First-principles data

ordered Ga0.5Al0.5N (space group R3m, no. 160), R3m order with 50% unlike pairs | DFT (r2SCAN) | energy difference ΔE with respect to the R3m arrangement having 38% dissimilar-atom pairs -0.819 meV per atom